{"formula": "the reaction CH3CH2OH* → CH2CH2OH* + H* on Ir(111) precovered with 1.9 (Cp) per nm²", "case": "1.61 nm² cell", "xc": "rev-vdW-DF2", "remark": "the layer has a lower arrangement that the search missed", "C-H separation at the saddle point for the dissociating bond [Å]": 1.44, "ν_imag of the transition state (magnitude, slab frozen) [1/cm]": 810, "q_ads(TS), net Bader charge [e]": 0.03, "ZPVE correction to the forward barrier height [eV]": -0.13}